formula & symmetry & method & result \\
\hline
La6Sn2NF & Fm-3m & r2SCAN+rVV10 & interband imaginary permittivity ε″ at 0.5 eV 35; interband imaginary permittivity ε″ at 0.75 eV 22; interband imaginary permittivity ε″ at 1 eV 13; interband imaginary permittivity ε″ at 1.25 eV 18; interband imaginary permittivity ε″ at 1.5 eV 15; interband imaginary permittivity ε″ at 2 eV 15 \\
hexagonal Yb5Si3C & P6_3/mcm & hybrid DFT (HSE06) & calculated band gap 0.00 eV \\
triclinic CsCrSe3 & P-1 & r2SCAN+rVV10 shifted to the HSE06 gap & calculated E_onset − Eg 0.08 eV; direct optical absorption onset E_onset at 10 μm⁻¹ 1.40 eV; direct absorption coefficient at 589 nm 19 per μm; ideal solar cell efficiency for a 0.5 μm thick absorber with direct absorption only 23.2 % \\
orthorhombic Ti3Ni5 & Ibam & DFT (r2SCAN) & distance between the nearest titanium and nickel atoms 2.43 Å \\
Rb2MnS3 & Cmce & r2SCAN+rVV10 & hole effective mass along a 1.3 m_0; effective mass of holes in the c direction 3.0 m_0; b-axis hole effective mass 6.1 m_0 \\
orthorhombic NiRhO4 & Cmmm & r2SCAN+U & product of resistivity and electron mean free path along the least favourable axis 28.7 ×10⁻¹⁶ Ω m²; degree of transport spin polarisation 22 % \\
monoclinic BaAu4Ga & C2/m & DFT (r2SCAN) & ε1 at 633 nm -10; imaginary part of the dielectric function at 633 nm 16 \\
monoclinic Ge(NH2)2F2 & C2/m & r2SCAN+rVV10 & calculated direct band gap 4.73 eV \\
triclinic KVHBP2O9 & P-1 & r2SCAN+U & elastic modulus c24 -5.6 GPa; elastic modulus c25 5.8 GPa; elastic modulus c26 -3.8 GPa; elastic modulus c34 -17.4 GPa; elastic modulus c35 7.0 GPa; elastic modulus c36 -5.2 GPa \\
tetragonal TiGeO3 & I4/m & r2SCAN+U+rVV10 & Vzz(Ti) 3.60 ×10²¹ V/m²; asymmetry parameter of the electric field gradient at Ti 0.16; abs(CQ) for Ti 21.5 MHz; highest pure quadrupole resonance frequency of titanium 4.60 MHz; Vzz(Ge) -23.6 ×10²¹ V/m²; asymmetry parameter of the electric field gradient at Ge 0.21 \\
MnPu2N2Te2 & C2/m & DFT (r2SCAN) & mean Mn Bader volume 11.6 Å^3; mean Pu Bader volume 19.2 Å^3; mean N Bader volume 12.8 Å^3; mean Te Bader volume 33.9 Å^3 \\
hexagonal FrTmO2 & P6_3/mmc & DFT (r2SCAN) & CBM effective mass 0.40 m_0 \\